First-principles data

hexagonal NaAgF$_2$ in P6$_3$/mmc
functional: PBEsol+D3(BJ)
remark: doubtful: it includes the strain energy of another functional's geometry
formation energy: -1.79 eV per atom